amorphous SiO2 with 4.1 OH per nm², etch step (*O)2SiF2 + CF2(g) → (*O)SiF2-CF2-*O (CF2 inserting into the Si-O back bond; once the site has reacted with 1 HF), at a site with one Si that starts bonded to F at 1.57, F at 1.58, O at 1.59 and O at 1.61 Å, whose 1.61 Å bond breaks, 1.45 nm² cell by RPBE//r2SCAN+rVV10 (remark: not checked against measurements; one patch of a glass that a learned potential made; one site of one small amorphous model; the surface is metastable, as it has a lower form) → adsorption energy before reaction (negative if bound) -0.08 eV, reaction energy (from the separated reactants to the product) -0.54 eV, reaction energy (from the separated reactants to the product, at the best site found) -0.47 eV
Ru(CO) on Al-terminated RuAl(100) by optB88-vdW//rev-vdW-DF2 (remark: the same calculation in rev-vdW-DF2 missed its lab check) → formation energy (against Ru(s), CH4(g), H2O(g) and H2(g)) 1.77 eV
Y,Sc-codoped polar orthorhombic (Pca2_1) Hf0.5Zr0.5O2 with Y on 3.12% and Sc on 3.12% of the cation sites and compensating vacancies on 1.56% of the O sites, unstressed, one Hf15Zr15YScO63 special quasi-random structure, single-domain, long axis labelled 1, positive 3 along the polarization relative to the fluorite parent phase by DFT-LDA (remark: not checked against measurements) → elastic constant C44 85 GPa, elastic constant C55 88 GPa, elastic constant C66 124 GPa
the reaction CH2CHC* → CH2* + CHC* on Co/Si-terminated CoSi(100) by rev-vdW-DF2 → C-C distance in the transition state (breaking bond) 2.14 Å, magnitude of the transition state's imaginary frequency (rigid slab) 254 cm-1, net Bader charge on the adsorbate in the transition state -2.26 e, zero-point correction to the forward barrier -0.11 eV
interstitial H near the interface of amorphous HfO2 on amorphous SiO2, 0.8 Å into the amorphous SiO2 from interface 1, bonded to 1 O at charge +1, bonded to 1 Hf at charge -1 by HSE (remark: one site in one model; the H stays a proton, with its electrons on the stack's own atoms) → net spin moment (charge state 0) 1 μB, length of the H atom's shortest bond, to O (charge state 0) 0.975 Å, intrinsic atomic orbital (IAO) charge of the H atom (charge state 0) 0.40 e, largest Hirshfeld spin of one atom, on Hf (charge state 0) 0.38 μB
[TaF7]²⁻ dissolved in water, capped trigonal prismatic, singlet by ωB97M-V/SMD//B3LYP-D4 with no outer waters → HOMO energy -11.621 eV, LUMO energy (may be a diffuse state) 1.148 eV, continuum solvation energy -817.2 kJ/mol, dipole moment (about the center of mass) 1.19 D
amorphous Al2O3 on the (-201) surface of β-Ga2O3, Al atom (bonded to 3 O at 1.79 to 1.86 Å and 1 Al at 2.63 Å; 1.6 Å from the defect's centre; 4.7 Å into the amorphous Al2O3 from the interface) at an O vacancy (charge 0; 5.4 Å into the amorphous Al2O3 from the interface) in a stack by HSE (remark: one small model of the interface; the glass has partly ordered) → intrinsic-atomic-orbital (IAO) charge of Al (ground state) 0.88 e
N at the fcc Ir Σ9 (221)[1-10] symmetric tilt GB, 1 solute atom per 0.89 nm² by GGA-PBEsol (remark: the same calculation in r2SCAN missed its lab check) → segregation energy from an interstitial site in bulk Ir (negative if bound) (most stable site) -1.39 eV
bare Cu(111), reaction [C5H7O2]* + Hf(OtBu)4 → OtBu* + [C5H7O2]Hf(OtBu)3* (Hf(OtBu)4 = tetrakis(tert-butoxo)hafnium) at a full inhibitor layer of acetylacetone (enol) (bound by Hacac → C5H7O2* + ½ H2; 2.7 per nm²), 1.48 nm² cell, gas at 10 Pa by transition-state theory on rev-vdW-DF2//r2SCAN+rVV10 (remark: not checked against measurements; from a constrained structure, not a true saddle; with estimated vibrations) → log10 of the rate constant of the reaction from the adsorbed state in s⁻¹ (250 °C) -0.1
Ir_2 on β-Si3N4(10-10) (4.5 NH2 nm⁻² and 4.5 NH nm⁻²), adsorption only, no surface reaction by rev-vdW-DF2 (remark: the same calculation in r2SCAN+rVV10 missed its lab check; may include a change of the surface itself; an atom lies within the surface; a lower flat form between the capping groups may have been missed; rests on an intact structure that is metastable against reacting with the surface) → energy of the heaped or upright form less the flat-lying form 0.15 eV
gas-phase dissociative electron attachment e⁻ + InH2(NEtMe) → InH2 + NEtMe⁻ by r2SCAN-D4//ωB97X-D3(BJ) (remark: not checked against measurements) → thermochemical threshold energy at 0 K 1.93 eV
titanium disilicide (Cmcm) by RPBE on rescaled r2SCAN geometries (remark: not checked against measurements) → bulk ballistic conductance per area at 300 K (along [1-10]) 0.238 ×10¹⁵ S/m²
OH on clean AlN(10-10), molecular adsorbate, areal density 1.08 nm⁻² by r2SCAN+rVV10 → net Bader charge on the adsorbate -0.86 e, vacuum level shift on adsorption 0.45 eV, magnitude of the adsorbate's Hirshfeld spin moment 0.01 μB
180° domain wall on the (100) plane in tetragonal PbTiO3, biaxially strained by +2% in the plane perpendicular to the polarization by GGA-PBEsol (remark: the same calculation in r2SCAN+rVV10 missed its lab check) → wall width 2ξ of a tanh profile 4.2 Å
SiHBr* decomposition to SiBr* + H* on ZrSi2(021) by non-spin-polarized r2SCAN+rVV10//rev-vdW-DF2 in VASP (remark: the same calculation in rev-vdW-DF2 missed its lab check; these minima needn't be the lowest) → forward barrier from the local minimum just before the transition state 0.273 eV, reverse barrier from the local minimum just after the transition state 0.189 eV
InGaZnO4 quenched into the amorphous state at 3 K ps⁻¹, O atom (neighbours Ga at 1.82 Å (which has 4 O), In at 2.14 Å (6 O), In at 2.22 Å (5 O), In at 2.62 Å (5 O); 2.41 Å from the defect) at an O vacancy holding one H (charge +1; as H on metal; the missing O was bonded to 2 In and 1 Ga; nearest metals Ga at 1.8 Å, In at 2.0 Å, In at 2.4 Å, Zn at 3.2 Å and Zn at 3.3 Å) by r2SCAN ΔSCF (remark: not checked against measurements; a learned potential made the glass; without the cell's charged background, about 0.2 eV higher per unit of positive charge) → core-level O 1s binding-energy shift (relative to its element's mean in the defect-free film) 0.36 eV